| Crystal | Symmetry | Functional | Calculated E<sub>gap</sub> [eV] |
|---|---|---|---|
| Sc<sub>6</sub>AgIn<sub>5</sub> | Cmmm | r²SCAN | 0.00 |